formula  space group  system  theory  share of the lattice thermal conductivity that is tunnelling between modes at 300 K by the Boltzmann equation in a learned potential [%]  share of the heat-carrying phonons' scattering that is by four-phonon collisions at 300 K by the Boltzmann equation in a learned potential [%]  free path beyond which half of the heat is carried at 300 K by the Boltzmann equation in a learned potential [nm]  lattice thermal conductivity along a at 300 K by the Boltzmann equation in a learned potential [W/(m K)]  lattice thermal conductivity along b at 300 K by the Boltzmann equation in a learned potential [W/(m K)]  lattice thermal conductivity along c at 300 K by the Boltzmann equation in a learned potential [W/(m K)]
Sr6GeN2Se  Pmn21  temperature: 300  Boltzmann equation in PET-MAD, on a structure that the potential relaxed and DFT didn't  27.13  10.5  2.7  1.37  1.07  1.16
CsO$_6$SbSc$_2$  #148  temperature: 300  Boltzmann equation in PET-MAD, on a structure that the potential relaxed and DFT didn't  4.00  8.0  19.4  6.73  6.73  0.82